germanium monophosphide, substitutional As impurity at the Ge site (site 3 of 3) in a sheet, 1 out of 18 by PET-OMat-S (machine-learned potential) -> substitution energy E_sub 0.68 eV